Formula  Symmetry  Functional  Result
Ni3In2Ge  P6/mmm, #191  LDA  density of states within about 0.2 eV of the Fermi level 0.574 states/eV per atom
AgCuO2  Pmmm, #47  WC  density of states within about 0.2 eV of the Fermi level 0.494 states/eV per atom; mean Fermi velocity 3.286 10⁵ m/s
Sc3MoRu2  P4/mmm, #123  rMS-RPBEl  density of states within about 0.2 eV of the Fermi level 0.938 states/eV per atom
BaSrSnGe  Amm2, #38  LDA  density of states within about 0.2 eV of the Fermi level 0.372 states/eV per atom; mean Fermi velocity 3.912 10⁵ m/s